Ga dangling bond (backed by three N) with added SH near the interface of Al2O3 on Al0.25Ga0.75N(0001), 0.8 Å into the Al0.25Ga0.75N from interface 1, the Ga face, (0001), of Al0.25Ga0.75N against Al2O3
functional: HSE06
remark: one site in one model; the passivant also bonds to other atoms; the passivant doesn't stay bonded at the defect; the defect moves or rebonds away from this site; its depth differs with its charge
net spin magnetic moment in charge state +1: 1 μ_B
highest Hirshfeld atomic spin density, on S, q = +1: 0.61 μ_B

amorphous phase of In-Ga-Zn-O with 3:1:1 cation stoichiometry, In atom (bonded to 6 O at 2.07 to 2.64 Å), defect-free, quenched sample 8
functional: r2SCAN
remark: such values missed their lab check, which had only other elements; a learned potential made the glass
¹¹⁵In quadrupolar coupling constant C_Q: 214 MHz
quadrupolar asymmetry: 0.28